DFT results

monoclinic La4SnPTe2 (P2/m) by HSE06 → bulk modulus 58 GPa